Computed values

r²SCAN run on β-ZrSi (Cmcm), interstitial H finished: binding energy of an extra hydrogen atom to the host lattice = -0.13 eV, relaxation volume Ω_rel of an interstitial hydrogen atom = 1.0 Å³, change in the cell's net magnetic moment due to a single hydrogen interstitial = 0.00 μB
r²SCAN run on SrMg6Ga2 (P4/mmm), H_i center finished: binding energy of an extra hydrogen atom to the host lattice = -0.11 eV, relaxation volume Ω_rel of an interstitial hydrogen atom = 2.5 Å³, change in the cell's net magnetic moment due to a single hydrogen interstitial = 0.00 μB
r²SCAN run on Sc4HfN5 (Immm), H_i center finished: binding energy of an extra hydrogen atom to the host lattice = -1.67 eV, relaxation volume Ω_rel of an interstitial hydrogen atom = 2.8 Å³, change in the cell's net magnetic moment due to a single hydrogen interstitial = 0.00 μB
r²SCAN run on Co5Ga (C2/m), H_i center finished: binding energy of an extra hydrogen atom to the host lattice = -0.29 eV, relaxation volume Ω_rel of an interstitial hydrogen atom = 2.2 Å³, change in the cell's net magnetic moment due to a single hydrogen interstitial = -0.35 μB, net moment loss −ΔM on addition of one H atom = 0.35 μB